Calculated properties

HSE06 on r2SCAN geometries predicts that an O atom (bonded to 3 In and 1 Zn; 3.87 Å from the defect) at interstitial H (charge -1; as a hydroxyl; nearest metals Zn at 2.2 Å, Zn at 2.3 Å, In at 2.5 Å, In at 2.6 Å and In at 2.7 Å) in a-InGaZnO4 (cooling rate 270 K/ps) (remark: such values missed their lab check; a learned potential made the glass; metals trap two of the electrons, and in HSE06 such forms are almost never as stable as charge +1; includes a lasting rearrangement of the glass) has a NQCC C_Q for ¹⁷O of 2.02 MHz.
DFT (r2SCAN) predicts that an O atom (bonded to 2 In and 1 Zn; 3.12 Å from the defect) at interstitial H (charge -1; as a hydroxyl; nearest metals In at 2.5 Å, In at 2.7 Å, Ga at 2.8 Å, In at 2.8 Å and In at 2.9 Å) in amorphous In-Ga-Zn oxide (In:Ga:Zn = 2:2:1) (remark: such values missed their lab check; a learned potential made the glass; metals trap two of the electrons, and in HSE06 such forms are almost never as stable as charge +1) has a NQCC C_Q for ¹⁷O of 5.89 MHz and an EFG tensor asymmetry of 0.22.